First-principles data

According to DFT (r2SCAN), a Ga atom (bonded to 4 O; 3.61 Å from the defect) at an O vacancy (charge +2; the missing O was bonded to 2 Ga and 1 Zn; nearest metals Zn at 2.6 Å, Zn at 3.0 Å, Ga at 3.1 Å, Ga at 3.2 Å and Ga at 3.6 Å) in gallium zinc oxide (amorphous, 2 Ga per 1 Zn) (remark: such values missed their lab check; a learned potential made the glass; the sign means little, as η is near 1) has a quadrupole coupling C_Q of ⁷¹Ga of 9.1 MHz and a field-gradient asymmetry η of 0.91.